Calculated properties

- YHfF7 (yttrium hafnium fluoride) (P21/m): DFT (r2SCAN) formation enthalpy -4.20 eV atom⁻¹
- Mn4AsCl5 (P2/m): r2SCAN+U+rVV10 formation enthalpy -1.18 eV atom⁻¹
- Fe5Co3 intermetallic (Im-3m): DFT (r2SCAN) formation enthalpy -0.18 eV atom⁻¹
- RbLaTe4 (rubidium lanthanum telluride) (P4/nbm): r2SCAN+rVV10 formation enthalpy -1.20 eV atom⁻¹
- Ta3Fe2Si3 (tantalum iron silicide) (P63/mcm): DFT-PBE formation enthalpy -0.45 eV atom⁻¹
- MnPdHg8 intermetallic (I4/mmm): DFT (r2SCAN) formation enthalpy -0.06 eV atom⁻¹
- FeRuF6 (iron ruthenium fluoride) (P321): r2SCAN+rVV10 formation enthalpy -2.20 eV atom⁻¹
- Hf5V2O13 (hafnium vanadium oxide) (C2/m): DFT-PBE formation enthalpy -3.06 eV atom⁻¹
- Rb2SrTa2O7 (I4/mmm): PBE0 formation enthalpy -2.82 eV atom⁻¹
- ordered Hf0.25Ti0.75O2 (P-4m2): hybrid DFT (HSE06) formation enthalpy -3.29 eV atom⁻¹
- YAu2Sn (Fm-3m): DFT (r2SCAN) formation enthalpy -0.70 eV atom⁻¹
- Ga1 Mg1 Sb1 Te1 (P3m1): r2SCAN+rVV10 formation enthalpy -0.57 eV atom⁻¹
- CsNaSn2Se5 (Cc): DFT-PBEsol formation enthalpy -0.66 eV atom⁻¹
- Cl21 F5 Mn12 Ni1 (P1): r2SCAN+U+rVV10 formation enthalpy -1.80 eV atom⁻¹
- Ba3 Cr1 O3 Sb1 (P63/m): r2SCAN+rVV10 formation enthalpy -2.39 eV atom⁻¹
- B3 K1 O5 (C2/c): DFT (r2SCAN) formation enthalpy -2.56 eV atom⁻¹; vs measured: K2B6O10 (phase not stated): formation enthalpy = -1107.4 kcal/mol, or -2.6679 eV/atom (polycrystal, 298 K, solution calorimetry)